DFT (r2SCAN) gives CaLaGaSn (#38) a transverse speed of sound in a polycrystal of 2.452 km/s and an elastic Debye temperature of 262.4 K.

PET-MAD-S 1.6 (machine-learned potential) predicts that CaGa₂Po₄ (#97) has a bulk modulus of 27 GPa.

B1WC gives C6H14Cl4CoSb2 (P21/c) a largest spin moment on one atom of 2.567 μB.

DFT (r2SCAN) gives Pd₃Si₄ (#12) (+3% biaxial strain in (100), no Poisson relaxation) a mean distance to the nearest neighbour of 2.486 Å, a shortest distance from Pd to its first shell of neighbours of 2.499 Å and a longest distance from Pd to its first shell of neighbours of 2.794 Å.

r2SCAN+D3(BJ) gives 2H-NbS₂ (#194) a volume of 19.6 Å³ per atom.

HSE12s predicts that Cu₂AuAl (#123) (in the unit cell of Pd₂AuAl) has a calculated band gap of 0.00 eV.

PET-OMat-S (machine-learned potential) predicts that NaYCl₂Br₂ (#160) has a lowest optical phonon at the zone centre (negative if imaginary) of 45.80 cm⁻¹.

When unstrained NbO2 (I41/a) is measured, the band gap is 0.88 eV. DFT (PBEsol) gives alpha-NbO₂ (#88) (shear strain of +3.6% between the [001] and [110] directions) a calculated band gap of 0.40 eV.

DFT-LDA gives K2S5 (C2/m) a bulk modulus of 30 GPa.

PBEsol+DMFT gives CrPt2Cd (P4/mmm) (-1.2% uniaxial strain along [110]) a calculated band gap of 0.00 eV.

MEAM (force field) predicts that MnNi7 (Fm-3m) has a volume of 11.1 Å³ per atom.

rev-vdW-DF2 gives ordered InTe₀.₅Se₀.₅ (#156) (P3m1 ordering, 0% unlike pairs) an energy relative to the P-6m2 order with 33% unlike pairs of 0.698 meV/atom.